Task: estimate the G0W0 from r2SCAN (with r2SCAN's spin-orbit coupling added) result for hexagonal ZnTe (P6222).
Answer: computed G0W0+SOC direct band gap 1.45 eV and computed energy difference between the lowest direct and fundamental quasiparticle gaps (G₀W₀ including spin–orbit coupling) 0.02 eV

Q: What does the study of a defect in DD-RSH-CAM (with r2SCAN+rVV10's lattice and size correction) give for Ni on Mg's site in Mg3Se2S (Cc)?
A: The EC − ED (DD-RSH-CAM) is 4.48 eV, the EA − E_VBM of the defect (DD-RSH-CAM) is 4.60 eV and the depth of the deepest CTL from the closest band edge (DD-RSH-CAM functional) is 0.33 eV.

Task: estimate the r²SCAN result for tetragonal Ir3Si (I4/mcm).
Answer: root mean square Fermi velocity 2.35 10⁵ m/s, intraband plasma frequency for a-axis polarisation 2.44 eV, plasma frequency for light polarized along b 2.44 eV and ωp (E ∥ c) 2.82 eV

Q: What does an optimally tuned hybrid (PBE-based) give for monoclinic Zn3Te2Se (Cc)?
A: The SR exact-exchange weight from optimal tuning is 35.3 % and the mean-square spread of the Wannier orbital chosen for optimal tuning is 3.40 Å².